DFT results

compound  case  functional  remark  peak cross-section of the O K-edge absorption (1st of 4 peaks) [Mb]  peak cross-section of the O K-edge absorption (2nd of 4 peaks) [Mb]  peak cross-section of the O K-edge absorption (3rd of 4 peaks) [Mb]  peak cross-section of the O K-edge absorption (4th of 4 peaks) [Mb]
InGaZnO4 (amorphous, low density, 5.53 g/cm³)  O atom (of a hydroxyl; neighbours Zn at 2.05 Å (which has 5 O), In at 2.22 Å (6 O), In at 2.25 Å (6 O); H at 0.967 Å; 0.97 Å from the defect) at interstitial H (charge +1; as a hydroxyl; nearest metals Zn at 2.6 Å, In at 2.7 Å, In at 2.8 Å, Ga at 3.2 Å and Ga at 3.2 Å), 1 eV broadening, energy scale calibrated to ZnO's measured peak  r²SCAN with a full core hole  not checked against measurements; a learned potential made the glass; includes a lasting rearrangement of the glass  1.21  1.08  1.07  0.46